{"formula": "Sc₁₄ZrNb", "sg": "Amm2, orthorhombic", "xc": "DFT-r2SCAN", "mean Bader charge (Sc) [e]": 0.47, "mean Bader charge (Zr) [e]": -2.32, "mean Bader charge (Nb) [e]": -3.50}
{"formula": "TiPdPtZn", "sg": "F4̄3m, cubic", "xc": "DFT-r2SCAN", "mean Bader charge (Ti) [e]": 1.60, "mean Bader charge (Pd) [e]": -0.68, "mean Bader charge (Pt) [e]": -1.33, "mean Bader charge (Zn) [e]": 0.42}
{"formula": "WNi₁₄Ga", "sg": "P4/mmm, tetragonal", "xc": "DFT-r2SCAN", "mean Bader charge (W) [e]": 0.79, "mean Bader charge (Ni) [e]": -0.09, "mean Bader charge (Ga) [e]": 0.51}
{"formula": "Ba₂ScMoO₆", "sg": "P4₂/mnm, tetragonal", "xc": "r2SCAN+U", "mean Bader charge (Ba) [e]": 1.58, "mean Bader charge (Sc) [e]": 2.09, "mean Bader charge (Mo) [e]": 2.64, "mean Bader charge (O) [e]": -1.31}
{"formula": "LaPdGa₅", "sg": "P4/mmm, tetragonal", "xc": "DFT-r2SCAN", "mean Bader charge (La) [e]": 1.27, "mean Bader charge (Pd) [e]": -0.94, "mean Bader charge (Ga) [e]": -0.07}
{"formula": "Zn2Te2O7", "sg": "P1", "xc": "DFT-r2SCAN", "mean Bader charge (Zn) [e]": 1.41, "mean Bader charge (Te) [e]": 2.87, "mean Bader charge (O) [e]": -1.22}
{"formula": "LaAu₃Zn₂", "sg": "Cmcm, orthorhombic", "xc": "DFT-r2SCAN", "mean Bader charge (La) [e]": 1.70, "mean Bader charge (Au) [e]": -0.83, "mean Bader charge (Zn) [e]": 0.39}
{"formula": "CsKSiTeS₂", "sg": "C2/m, monoclinic", "xc": "r2SCAN+rVV10", "mean Bader charge (Cs) [e]": 0.80, "mean Bader charge (K) [e]": 0.82, "mean Bader charge (Si) [e]": 2.19, "mean Bader charge (Te) [e]": -0.95, "mean Bader charge (S) [e]": -1.43}